First-principles data

bare (10$\bar{1}$0) surface of AlN, ordered monolayer of the thiol C11H24S (R-SH → RS* + H*, R = undecyl, H* on a surface anion), packing density 2.59 molecules/nm², 2 per supercell by optB88-vdW on rev-vdW-DF2 geometries (remark: not checked against measurements) → ΔE$_{rxn}$ per molecule (vs uncoated surface + gas, negative if favourable) -4.23 eV
polar orthorhombic (Pca21) HfO2 with La on 6.25% of the cation sites and compensating vacancies on 1.56% of the O sites, (001) film at 0% biaxial strain, one quasi-random Hf30La2O63 cell by HSE06 on r2SCAN+rVV10 geometries (remark: not checked against measurements) → calculated bandgap energy (counting any defect levels) 5.05 eV
WC (tungsten carbide) (space group P$\bar{6}$m2), S bound to the C vacancy, sulfur with 6 W and 8 C in its coordination shell by r2SCAN+rVV10 on rescaled r2SCAN geometries (remark: not checked against measurements) → binding energy of interstitial sulfur to the vacancy excluding ZPE (positive for attraction) 7.79 eV, S–vacancy binding energy (relative to interstitial S, positive for attraction, with r2SCAN ZPE correction) 7.79 eV
gaseous YCl2(NEt2), name: dichloro(diethylamido)yttrium by G0W0@ωB97X-D3(BJ)//ωB97X-D3(BJ) (remark: not checked against measurements) → binding energy of the occupied level numbered 19 from the HOMO, degenerate sets counted once 23.6 eV, binding energy of the occupied level numbered 20 from the HOMO, degenerate sets counted once 25.3 eV, binding energy of the occupied level numbered 21 from the HOMO, degenerate sets counted once 27.4 eV, binding energy of the occupied level numbered 22 from the HOMO, degenerate sets counted once 32.9 eV
silicon-doped GaAlAs$_{2}$ (P-4m2) containing 6.8×10²⁰ cm⁻³ of substitutional Si_As (3.12% of that sublattice), ordered alloy phase, periodic dopants in the neutral charge state, undoped r2SCAN lattice vectors, spin-orbit effects omitted by LAK on r2SCAN geometries (remark: the same calculation in HSE06 missed its lab check) → rigid-band optical effective mass of the undoped host along the c axis at the same hole density 0.498 m_e, optical mass for E ⊥ c in the rigid-band model of the undoped crystal at matched hole density 0.499 m_e
gas-phase ligand-exchange TS for Ta(CH$_{3}$)$_{3}$Cl$_{2}$ + Zn(C$_{2}$H$_{5}$)$_{2}$ → Ta(C$_{2}$H$_{5}$)(CH$_{3}$)$_{2}$Cl$_{2}$ + Zn(C$_{2}$H$_{5}$)(CH$_{3}$), 2-step reaction in the singlet state, step 2 by ωB97X-D3(BJ) → Ta–C distance (bond broken in the reaction) 2.39 Å, Mayer bond order of the Ta–C bond broken in the reaction 0.62, Zn–C distance (bond broken in the reaction) 2.49 Å, Mayer bond order of the Zn–C bond broken in the reaction 0.14, separation of the tantalum and carbon atoms between which the reaction forms a bond 2.23 Å, Ta-C MBO (bond formed on reaction) 0.95
gas-phase insertion Al(CH3CH(CH3)O)(CH3)2 + SiHCl → Al(CH3CH(CH3)O)(SiHClCH3)(CH3) by PW6B95-D3(BJ)//ωB97X-D3(BJ) → molar reaction enthalpy Δ$_{r}$H at T = 298 K -193.7 kJ/mol
perovskite BaZrO3 with 1 Y for Zr and 1 F for O in 8 formula units, lowest arrangement found, stress-free, space group Cm, pseudocubic axes a ≤ b ≤ c by LDA (remark: not checked against measurements) → a-axis length 4.158 Å, cell parameter along the b axis 4.167 Å, lattice parameter c 4.167 Å, volume per formula unit 72.22 Å^3, average inter-octahedral bond angle at the shared anions 167.3 degrees, greatest deviation of any interaxial angle from 90° 0.2 degrees
CH$_{2}$CHCHC(ads) → CHCHCHC(ads) + H(ads) on RuAl(110) with mixed Al/Ru termination by optB88-vdW//rev-vdW-DF2 (remark: the same calculation in rev-vdW-DF2 missed its lab check) → barrier height from the adsorbed reactant to the transition state 0.34 eV
reaction H2* → 2 H* on Si-terminated PtSi(011) (axes b < a < c) precovered with 12.7 Pt per nm², A = 1.58 nm² by optB88-vdW//rev-vdW-DF2 (remark: the same calculation in rev-vdW-DF2 missed its lab check on clean surfaces' barriers; the layer has a lower arrangement that the search missed; the surface itself rearranges; counts from the reactant's rearranged layer; the layer is metastable; the clean surface was searched harder than the layer; it binds differently on the clean surface) → change in transition-state energy from the clean surface, with both energies relative to the gas -0.42 eV
interstitial H near the interface of nitrided SiO2 on Si(110), z = 5.1 Å into a-SiO$_{2}$ (z = 0 at interface 2), nearest bonded atoms 1 O at q = +1 and 1 Si at q = -1 by TASK (remark: one site in one model; its depth differs with its charge; the same calculation in HSE06 missed its lab check) → effective U for charge state 0 -1.67 eV
amorphous ternary oxide containing gallium and zinc in a mole ratio of 2 to 1, O atom (bonded to 2 Ga and 1 Zn; 3.89 Å from the defect) at interstitial H (charge -1; as H on metal; nearest metals Ga at 1.6 Å, Zn at 1.8 Å, Ga at 2.9 Å, Ga at 3.2 Å and Zn at 3.2 Å) by LAK on r2SCAN geometries (remark: such values missed their lab check; a learned potential made the glass; usually not the lowest form at this charge) → oxygen-17 quadrupolar coupling C_Q 4.38 MHz